compound; case; theory; remark; result
clean Mo(110) surface; "reaction Mo(NtBu)2(NMe2)2 → Mo(NtBu)2(NMe2)* + NMe2* (Mo(NtBu)2(NMe2)2 = bis(tert-butylimido)bis(dimethylamido)molybdenum) at a full inhibitor layer of butanethiol (bound by BuSH → C4H9S* + ½ H2; 5.9 per nm²), 1.54 nm² cell"; r2SCAN+rVV10; "not checked against measurements; a surface atom is drawn up, over an unknown barrier; its electronic state is in doubt; the top may be a constrained point on the way into the layer"; "transition-state energy relative to the separated reactants 7.28 eV; ΔE‡ shift of the TS level by the inhibitor (inhibited − uninhibited, best site on each) 11.94 eV"
porous organosilicate glass (SiCOH) with two methyl groups to three Si (modelled as Si27C18O45H54); reaction Si-CH3 + H2O → Si-OH + CH4 of one molecule with one Si-CH3 bond, at one 1.84 Å bond picked for a low transition state, with the attacked Si bonded to 3 O and 1 C, and the leaving C to 3 H and 1 Si at angles of 110°, 111° and 111° to the bond; r2SCAN+rVV10; "barely checked against measurements; the glass is a bond-switching model; probably about 0.2 eV too low, to judge by coupled cluster on molecules; includes a lasting rearrangement of the glass"; TS energy (relative to the isolated molecule and bare glass) 1.57 eV
clean Ru(0001) surface; "reaction Ta(NtBu)(NMe2)3 → C10H26N4Ta* + H* (by C-H scission; Ta(NtBu)(NMe2)3 = (tert-butylimido)tris(dimethylamido)tantalum) at a full inhibitor layer of (dimethylamino)trimethylsilane (bound by SiMe3(NMe2) → SiC5H14N* + ½ H2; 1.9 per nm²), 1.57 nm² cell"; optB88-vdW//r2SCAN+rVV10; "not checked against measurements; an unconfirmed saddle; the inhibitors move aside, over an unknown barrier"; "transition-state energy relative to the separated reactants 0.52 eV; E_a from the adsorbed state 1.18 eV; ΔE‡ shift of the TS level by the inhibitor (inhibited − uninhibited, best site on each) 3.19 eV"
normal-density amorphous SiO2 generated by bond switching; reaction Si-O + HF → Si-F + H-O of one molecule with one Si-O bond, at one 1.64 Å bond picked for a low transition state, with the attacked Si bonded to 4 O, and the leaving O to 2 Si at an angle of 129° to the bond; r2SCAN on r2SCAN+rVV10 geometries; "barely checked against measurements; the glass is a bond-switching model; probably about 0.2 eV too low, to judge by coupled cluster on molecules; the highest of 2 saddles"; "TS energy (relative to the isolated molecule and bare glass) 0.46 eV; E_a (from the molecule's lowest state next to the bond) 0.91 eV"
clean Cu(111) surface; "reaction HfI4 → HfI3* + I* at a full inhibitor layer of acetylacetone (enol) (bound by Hacac → C5H7O2* + ½ H2; 2.7 per nm²), 1.48 nm² cell"; optB88-vdW//r2SCAN+rVV10; "not checked against measurements; from a constrained structure, not a true saddle; the inhibitors move aside, over an unknown barrier; the top may be a constrained point on the way into the layer"; "transition-state energy relative to the separated reactants -0.35 eV; ΔE‡ shift of the TS level by the inhibitor (inhibited − uninhibited, best site on each) 1.62 eV"
amorphous Si3N4 surface with 4.3 NH2 nm⁻² and 4.3 NH nm⁻²; "reaction Mo(CO)6 → MoC6O6(NH2)* (in which the surface's Si-N bond parts, with what it took from the surface in brackets) at a full inhibitor layer of acetic acid (bound by AcOH + NH2* → C2H3O2* + NH3; 4.3 per nm²), 1.16 nm² cell"; r2SCAN+rVV10; "not checked against measurements; its edge-sharing tetrahedra may be unusually reactive; one patch of a glass that a learned potential made; the slab has a lower form"; "transition-state energy relative to the separated reactants 1.03 eV; E_a from the adsorbed state 1.65 eV; ΔE‡ shift of the TS level by the inhibitor (inhibited − uninhibited, best site on each) 0.03 eV; energy of the adsorbed products relative to the separated reactants -0.62 eV"
phosphosilicate glass (PSG) with P:Si = 1:8 (Si32P4O74 model); reaction Si-O + HBr → Si-Br + H-O of one molecule with one Si-O bond, lowest found in a search over such bonds; rev-vdW-DF2 on r2SCAN+rVV10 geometries; "barely checked against measurements; the glass is a bond-switching model; probably about 0.2 eV too low, to judge by coupled cluster on molecules"; TS energy (relative to the isolated molecule and bare glass) 0.61 eV
clean TiN(100) surface; "reaction MoCl5 → MoCl4* + Cl* at a full inhibitor layer of benzotriazole (bound by benzotriazole → C6H4N3* + ½ H2; 5.0 per nm²), 1.78 nm² cell"; r2SCAN+rVV10; "not checked against measurements; from a constrained structure, not a true saddle"; "transition-state energy relative to the separated reactants 3.30 eV; ΔE‡ shift of the TS level by the inhibitor (inhibited − uninhibited, best site on each) 8.93 eV"
Ta2O5 with an amorphous structure; reaction Ta-O + HF → Ta-F + H-O of one molecule with one Ta-O bond, lowest found in a search over such bonds; r2SCAN on r2SCAN+rVV10 geometries; "barely checked against measurements; a learned potential made the glass; probably about 0.2 eV too low, to judge by coupled cluster on molecules; the search is unsure in glasses with a metal; the molecule may have easier ways to react; the attacked bond doesn't fully break"; TS energy (relative to the isolated molecule and bare glass) -0.20 eV
hydrogenated amorphous silicon nitride (SiN:H) with 20% H (modelled as Si44N62H26); reaction Si-H + NH3 → Si-NH2 + H2 of one molecule with one Si-H bond, mean over 3 typical bonds; r2SCAN+rVV10; "barely checked against measurements; the glass is a bond-switching model; probably about 0.2 eV too low, to judge by coupled cluster on molecules; at some sites it includes a lasting rearrangement of the glass"; TS energy (relative to the isolated molecule and bare glass) 1.84 eV
Si2N2O with an amorphous structure; reaction Si-O + HF → Si-F + H-O of one molecule with one Si-O bond, mean over 3 typical bonds; r2SCAN+rVV10; "barely checked against measurements; a learned potential made the glass; probably about 0.2 eV too low, to judge by coupled cluster on molecules; at some sites the attacked bond doesn't fully break; at some sites a higher saddle may lie on the way"; "TS energy (relative to the isolated molecule and bare glass) 1.51 eV; E_a (from the molecule's lowest state next to the bond) 1.72 eV"
clean W(110) surface; "reaction Mo(CO)6 → Mo(CO)5* + CO* at a full inhibitor layer of acetylacetone (enol) (bound by Hacac → C5H7O2* + ½ H2; 2.7 per nm²), 1.48 nm² cell"; optB88-vdW//r2SCAN+rVV10; "not checked against measurements; from a constrained structure, not a true saddle; other bonds change too; the inhibitors move aside, over an unknown barrier; the top may be a constrained point on the way into the layer"; "transition-state energy relative to the separated reactants 1.99 eV; ΔE‡ shift of the TS level by the inhibitor (inhibited − uninhibited, best site on each) 6.50 eV"
a-Al2O3 slab with 7.2 surface OH per nm²; "reaction Mo(CO)6 → Mo(CO)5* + CO at a full inhibitor layer of butylphosphonic acid (bound by BuPO3H2 + OH* → PC4H10O3* + H2O; 5.4 per nm²), less one molecule per cell,, 1.11 nm² cell"; ωB97M-V//r2SCAN+rVV10; "not checked against measurements; from a constrained structure, not a true saddle; one patch of a glass that a learned potential made; the reference layer relaxed to a lower form; the slab has a lower form"; "transition-state energy relative to the separated reactants 4.32 eV; E_a from the adsorbed state 5.03 eV"
amorphous TiO2 with 4.1 OH per nm²; "reaction MoCl5 → MoCl4* + Cl* at a full inhibitor layer of acetylacetone (enol) (bound by Hacac + OH* → C5H7O2* + H2O; 2.0 per nm²), less one molecule per cell,, 1.46 nm² cell"; HSE06-D3(BJ)//r2SCAN+rVV10; "not checked against measurements; from a constrained structure, not a true saddle; one patch of a glass that a learned potential made; the true top may be higher"; "transition-state energy relative to the separated reactants -0.82 eV; E_a from the adsorbed state 0.56 eV; ΔE‡ shift of the TS level by the inhibitor (inhibited − uninhibited, best site on each) 0.75 eV"
a-HfO2 slab with 6.7 surface OH per nm²; "reaction O-H* + HfCp2Me2 → O-Hf(C5H5)Me2* + CpH (HfCp2Me2 = bis(cyclopentadienyl)dimethylhafnium) at a full inhibitor layer of aniline (bound by aniline + OH* → C6H6N* + H2O; 4.2 per nm²), less one molecule per cell,, 1.19 nm² cell"; ωB97M-V//r2SCAN+rVV10; "not checked against measurements; a surface atom is drawn up, over an unknown barrier; an unconfirmed saddle; one patch of a glass that a learned potential made"; "transition-state energy relative to the separated reactants 2.01 eV; E_a from the adsorbed state 2.93 eV; ΔE‡ shift of the TS level by the inhibitor (inhibited − uninhibited, best site on each) 1.96 eV"
clean Co(0001) surface; "reaction Hf(NMe2)4 → C8H23HfN4* + H* (by C-H scission; Hf(NMe2)4 = tetrakis(dimethylamido)hafnium) at a full inhibitor layer of (dimethylamino)trimethylsilane (bound by SiMe3(NMe2) → SiC5H14N* + ½ H2; 2.0 per nm²), 1.47 nm² cell"; optB88-vdW//r2SCAN+rVV10; "not checked against measurements; an unconfirmed saddle; the inhibitors move aside, over an unknown barrier"; "transition-state energy relative to the separated reactants -0.06 eV; E_a from the adsorbed state 1.05 eV"
Cu2O(100) with 5.6 bridging OH per nm² (a model of copper's native oxide); "reaction Ru(tmm)(CO)3 → Ru(tmm)(CO)2* + CO (Ru(tmm)(CO)3 = tricarbonyl(trimethylenemethane)ruthenium) at a full inhibitor layer of acetic acid (bound by AcOH + OH* → C2H3O2* + H2O; 5.6 per nm²), less one molecule per cell,, 1.43 nm² cell"; rev-vdW-DF2//r2SCAN+rVV10; not checked against measurements; "transition-state energy relative to the separated reactants 2.03 eV; E_a from the adsorbed state 2.60 eV; ΔE‡ shift of the TS level by the inhibitor (inhibited − uninhibited, best site on each) 1.11 eV; energy of the adsorbed products relative to the separated reactants 1.90 eV; ΔE_r for non-interacting reactants going to non-interacting products 1.80 eV"
GeO2 with an amorphous structure; reaction Ge-O + HF → Ge-F + H-O of one molecule with one Ge-O bond, at one 1.75 Å bond picked as typical, with the attacked Ge bonded to 4 O, and the leaving O to 2 Ge at an angle of 132° to the bond; rev-vdW-DF2 on r2SCAN+rVV10 geometries; "barely checked against measurements; a learned potential made the glass; other bonds change too; probably about 0.2 eV too low, to judge by coupled cluster on molecules; the attacked bond doesn't fully break"; "TS energy (relative to the isolated molecule and bare glass) 0.46 eV; E_a (from the molecule's lowest state next to the bond) 0.78 eV"
wurtzite CoO(0001) with 5.7 bridging OH per nm² (a model of cobalt's native oxide); "reaction MoO2Cl2 → MoO2Cl* + Cl* at a full inhibitor layer of acetic acid (bound by AcOH + OH* → C2H3O2* + H2O; 5.7 per nm²), 1.40 nm² cell"; r2SCAN+rVV10; "not checked against measurements; from a constrained structure, not a true saddle"; "transition-state energy relative to the separated reactants 0.50 eV; ΔE‡ shift of the TS level by the inhibitor (inhibited − uninhibited, best site on each) 2.98 eV"
Si(100)-(2×1), with one H on each dimer atom; "reaction Si-H* + Ru(EtCp)2 → Si-Ru(EtCp)* + EtCpH (Ru(EtCp)2 = bis(ethylcyclopentadienyl)ruthenium) at a full inhibitor layer of butylphosphonic acid (bound by BuPO3H2 + H* → PC4H10O3* + H2; 5.1 per nm²), less one molecule per cell,, 1.18 nm² cell"; rev-vdW-DF2//r2SCAN+rVV10; "not checked against measurements; a structure isn't fully relaxed; a surface atom is drawn up, over an unknown barrier; from a constrained structure, not a true saddle; its electronic state is in doubt; other bonds change too"; "transition-state energy relative to the separated reactants 5.69 eV; E_a from the adsorbed state 6.36 eV"
H-containing amorphous SiBCN (8 at.% H, simulated as Si28B24N54C8H10); reaction B-N + H2 → B-H + H-N of one molecule with one B-N bond, at one 1.46 Å bond picked for a low transition state, with the attacked B bonded to 1 N and 2 C, and the leaving N to 1 B and 2 Si at angles of 98° and 130° to the bond; r2SCAN+rVV10; "barely checked against measurements; the glass is a bond-switching model; this glass's gap and easiest reactions may be those of defects; probably about 0.2 eV too low, to judge by coupled cluster on molecules; the attacked bond doesn't fully break"; "TS energy (relative to the isolated molecule and bare glass) 0.99 eV; E_a (from the molecule's lowest state next to the bond) 1.15 eV"